Calculated properties

At the LAK + Landauer transport level, W at the symmetric Σ9 (221)[1-10] tilt GB in Ir (fcc) (substituting for Ir, 2.25 solute atoms per nm²) (remark: the same calculation in r2SCAN missed its lab check on pure metals' clean boundaries; may not be converged) shows a change in specific resistance relative to the clean grain boundary of 0.133 fΩ m², a resistance-area product of 0.807 fΩ m², a 1 − T̄ (T̄ = mean electron transmission probability) of 60.9 % and a specific Landauer conductance (per unit area) of 0.7541 ×10¹⁵ S/m².
According to LAK + Landauer transport, Zn substituting for Al at the Σ3 (111)[1-10] symmetric tilt grain boundary in CsCl-type RuAl (3.24 solute atoms per nm²) (remark: the same calculation in r2SCAN missed its lab check on pure metals' clean boundaries; may not be converged) has a change in specific resistance relative to the clean grain boundary of -0.090 fΩ m², a resistance-area product of 1.44 fΩ m², a 1 − T̄ (T̄ = mean electron transmission probability) of 66.6 % and a specific Landauer conductance (per unit area) of 0.4625 ×10¹⁵ S/m².
According to LDA + Landauer transport, the Mn-decorated Σ9 [1-10] (221) symmetrical tilt GB in CsCl-type NiAl (Mn on Al sites) (1.35 solute atoms per nm²) (remark: the same calculation in r2SCAN missed its lab check on pure metals' clean boundaries; a lower structure may exist; what a magnetic solute adds depends strongly on the functional; may not be converged) has a change in specific resistance relative to the clean grain boundary of 0.040 fΩ m², a resistance-area product of 1.08 fΩ m², a 1 − T̄ (T̄ = mean electron transmission probability) of 53.4 % and a specific Landauer conductance (per unit area) of 0.4966 ×10¹⁵ S/m².
At the r2SCAN + Landauer transport level, Al solute at the Σ5 (310)[001] STGB in bcc W (substituting for W, 6.3 solute atoms per nm²) (remark: this method missed its lab check on pure metals' clean boundaries; the solute changed the boundary's structure; may not be converged) shows a change in specific resistance relative to the clean grain boundary of 1.2 fΩ m², a resistance-area product of 2.33 fΩ m², a 1 − T̄ (T̄ = mean electron transmission probability) of 67.0 % and a specific Landauer conductance (per unit area) of 0.2871 ×10¹⁵ S/m².
According to r2SCAN + Landauer transport, H at the Σ19 (331)[1-10] symmetric tilt grain boundary in fcc Cu (interstitial, 0.9 solute atoms per nm²) (remark: this method missed its lab check on pure metals' clean boundaries; may not be converged) has a change in specific resistance relative to the clean grain boundary of 0.015 fΩ m², a resistance-area product of 0.269 fΩ m², a 1 − T̄ (T̄ = mean electron transmission probability) of 23.8 % and a specific Landauer conductance (per unit area) of 0.8819 ×10¹⁵ S/m².
According to PBEsol + Landauer transport, Co at the Σ9 (114)[1-10] symmetric tilt grain boundary in fcc Rh (substituting for Rh, 0.82 solute atoms per nm²) (remark: the same calculation in r2SCAN missed its lab check on pure metals' clean boundaries; what a magnetic solute adds depends strongly on the functional; may not be converged) has a change in specific resistance relative to the clean grain boundary of 0.012 fΩ m², a resistance-area product of 0.431 fΩ m², a 1 − T̄ (T̄ = mean electron transmission probability) of 50.4 % and a specific Landauer conductance (per unit area) of 1.169 ×10¹⁵ S/m².
According to LAK + Landauer transport, Mg at the (21-31) twin GB in Ru (hcp) (substituting for Ru, 1.07 solute atoms per nm²) (remark: the same calculation in r2SCAN missed its lab check on pure metals' clean boundaries; may not be converged) has a change in specific resistance relative to the clean grain boundary of 0.065 fΩ m², a resistance-area product of 0.844 fΩ m², a 1 − T̄ (T̄ = mean electron transmission probability) of 56.2 % and a specific Landauer conductance (per unit area) of 0.6660 ×10¹⁵ S/m².